With HISS, we obtain for tetragonal V8Mo (100) (I4/mmm) (8.9 Å thick film) a calculated band gap of 0.0 eV. Calculations on tetragonal RbMgBi (100) (P4/nmm) (4.9 Å thick film) with HISS yield a calculated band gap of 1.4 eV.